Simulation summary

Compound	Symmetry	Method	Remark	K$_{0}$ [GPa]
La8SbAs4S3	R-3m	PBEsol	-	74
PtAuAg2	Pmm2	PBEsol	-	168
MoCo$_{2}$	P6$_{3}$/mmc	r2SCAN	-	294
YTaIr$_{2}$Sb$_{2}$	Pmn2$_{1}$	PET-OMAD-S+D3(BJ) (machine-learned potential)	-	156
Co$_{5}$Pt$_{4}$	I4/mmm	MACE-MPA-0 (machine-learned potential)	-	233
Ni$_{2}$ZrGe$_{2}$	I4/mmm	PBEsol	-	165
Sc$_{5}$NiAg$_{4}$	P4/mmm	PET-OMat-S (machine-learned potential)	-	84
Nb$_{3}$Si$_{5}$C$_{8}$	P3m1	PET-OMAD-S (machine-learned potential)	-	198
Hf$_{2}$Fe$_{2}$Cu	C2/c	PET-OMat-S (machine-learned potential)	-	149
Pb$_{6}$SeS$_{5}$	P$\bar{6}$2m	r2SCAN	-	55
ordered Sn$_{0.1}$Ge$_{0.1}$Si$_{0.8}$	Cm	PET-MAD-S 1.6 (machine-learned potential)	-	79
W4MoSi10	C2/m	MACE-MPA-0 (machine-learned potential)	-	298
Sc$_{9}$Bi$_{3}$CN$_{2}$	P$\bar{3}$m1	PET-OMat-S (machine-learned potential)	-	93
Mo$_{3}$Se$_{3}$STe$_{2}$	Cm	r²SCAN+rVV10	-	46
V$_{6}$Au	R$\bar{3}$	PBEsol	-	199
ordered NiZr$_{0.25}$Ti$_{0.75}$	I4/mmm	EAM (force field)	doubtful	133
Zr$_{2}$RuPd	P4/mmm	PBEsol	-	174
CoCrP$_{2}$	P2$_{1}$/m	SevenNet-l3i5 (machine-learned potential)	-	184
Ti$_{3}$Mo$_{2}$Pt	P4/mmm	PBEsol	-	196
CrRu$_{5}$Si$_{4}$	P4/mmm	PBEsol	not the ground state	244
CsRbCa2Bi2	P4mm	HSE06	-	17
Mn$_{2}$Sn$_{3}$Pb	Fmm2	MACE-MPA-0 (machine-learned potential)	-	46
RuIr$_{4}$	R$\bar{3}$m	PBEsol	-	381
CuIrS$_{2}$	P2$_{1}$/m	SevenNet-0 (machine-learned potential)	-	103